{"compound": "reaction OsO3F2(g) + e⁻ → OsO3F⁻(g) + F(g)", "method": "PBE0-D3(BJ)//ωB97X-D3(BJ)", "remark": "not checked against measurements", "Eth (thermochemical, 0 K) [eV]": -0.12}
{"compound": "fifth transition state in the aqueous cleavage of the Si-O bond of Si(NH2)3-OSiH3 (a cluster model of silicon oxynitride) by water (helped by H3PO4)", "system": "3 further explicit waters, etchant at 1 mol/L, associative path; at this point: Si-O forms and H transfer", "method": "B3LYP-D4/C-PCM", "Si–O distance to the leaving group [Å]": 1.640, "imaginary frequency magnitude [1/cm]": 95, "length of the forming Si–O bond [Å]": 2.830, "∠(forming bond, bond to LG) [degrees]": 167}
{"compound": "dissociation of gaseous RhBr into Rh and Br atoms", "method": "r2SCAN-D4//ωB97X-D3(BJ)", "remark": "not checked against measurements; includes a large, rough spin-orbit shift; a ground state's spin is unsure; an atom's spin-orbit lowering may be too small", "ΔE_diss(0 K) [eV]": 3.15}
{"compound": "hafnon (HfSiO4)", "system": "carbon interstitial defect (C_i), at the lowest point of the migration energy curve", "method": "r²SCAN", "remark": "a rival form or path lies close; not checked against measurements", "min eig(Pij), elastic dipole tensor, q = -2, EF − E_VBM = 0 (positive for expansion) [eV]": 10.7, "middle principal elastic dipole moment at charge -2, Fermi level at VBM (sign convention: positive expands the crystal) [eV]": 15.3, "largest eigenvalue of the defect force-dipole tensor at charge -2, with the Fermi level at the valence band edge (positive when the defect expands the lattice) [eV]": 22.7}
{"compound": "RhCl2* + H* → RhCl* + HCl* on Rh(111)", "method": "rev-vdW-DF2", "remark": "this method puts whole depositions too far uphill", "ΔE_rxn (species adsorbed separately) [eV]": 1.69}
{"compound": "the gas-phase dissociative ionization e⁻ + TiMeF2 → TiMeF⁺ + F + 2 e⁻", "method": "r2SCAN-D4//ωB97X-D3(BJ)", "remark": "not checked against measurements", "Eth (thermochemical, 0 K) [eV]": 13.73}
{"compound": "Mo(CH2CHCH2)_ads → Mo_ads + CH2CHCH2_ads on molybdenum (321)", "method": "RPBE//rev-vdW-DF2", "remark": "this method puts whole depositions too far uphill", "ΔE_rxn (species adsorbed separately) [eV]": -0.09}
{"compound": "gaseous BMe(OtBu)", "system": "name: (tert-butoxo)(methyl)boron", "method": "binary-encounter-Bethe (BEB) theory on Hartree-Fock orbitals with an ωB97M-V threshold", "remark": "not checked against measurements", "maximum total electron ionization cross section σ_max [Å²]": 16.5, "electron impact energy at maximum σ_ion [eV]": 77}